Simulation summary

1. BeZnS$_2$ (space group Pmn2$_1$, no. 31): DFT (r2SCAN) electron Frohlich coupling 0.702, electron polaron binding 39 meV, electron polaron mass 0.46 m_e, mean longitudinal polar phonon 54 meV
2. PtZnF$_6$ (space group R$\bar{3}$, no. 148), positive charge carriers (holes): r²SCAN + SOC (remark: The holes are so heavy that they may hop rather than move in bands, which the calculation assumes) highest power factor over relaxation time (300 K) 9.7 ×10¹⁰ W/(m K² s), highest power factor over relaxation time (600 K) 6.3 ×10¹⁰ W/(m K² s), highest power factor over relaxation time (900 K) 4.6 ×10¹⁰ W/(m K² s)
3. SiSe$_2$ (space group I$\bar{4}$2d, no. 122): DFT (r2SCAN) (remark: signs depend on the cell's orientation) second-harmonic coefficient (d14) 23.6 pm/V
4. ReAg$_3$Cl$_8$ (space group C222, no. 21): r²SCAN+rVV10 net magnetic moment 0.19 μB/atom